Computed values

hydroxylated α-cristobalite SiO₂(101) (single silanols, 4.9 OH/nm²), band of the bend of OH bonded to Mg and Si (mixed with the motion of the slab's own bonds; one mode per cell) at the reacting site after the step Mg-O-H* + Hf(NMe2)4 → Mg-O-Hf(NMe2)3* + HNMe2 (earlier: MgCp2 binds at O-H and loses Cp as CpH, then H2O replaces the grafted group's Cp with OH, releasing CpH), slab model with a cell area of 1.6 nm² by r2SCAN+rVV10 (remark: the product may have lower forms) → share of the named motion in the band 75 %
amorphous Si₃N₄ surface terminated with 4.3 NH₂ and 4.3 NH groups per nm², band of the rock of CH3 bonded to N (the 2nd highest in wavenumber of 4 such; one mode per cell) at the reacting site after the step N-H* + Hf(NMe2)4 → N-Hf(NMe2)3* + HNMe2, slab model with a cell area of 1.2 nm² by r2SCAN+rVV10 (remark: one small patch, and a learned potential made the glass; the product may have lower forms) → share of the named motion in the band 79 %
Si(110) slab with H atoms on the remaining surface sites, band of the antisymmetric deformation of SiH3 bonded to Si (mixed with the antisymmetric deformation of SiH3 bonded to Ge; 2 modes per cell) at the reacting site after the step Si2H6(g) → SiH3* + SiH3* (at two bonded surface atoms (bare Si and bare Ge)), slab model with a cell area of 1.3 nm² by r2SCAN+rVV10 (remark: the product may have lower forms) → share of the named motion in the band 54 %
O/Ir(111) at θ = 1/4 ML, fcc hollow sites, (2×2), band of the bend of CH bonded to two C and Ru (mixed with the C-C stretch of CH bonded to two C and Ru; the highest in wavenumber of 7 such; 3 modes per cell) at the reacting site after the step RuCp2 → C10H9Ru* + H* (RuCp2 dissociates at a C-H bond of a ring), slab model with a cell area of 1.0 nm² by r2SCAN+rVV10 (remark: the product may have lower forms) → share of the named motion in the band 57 %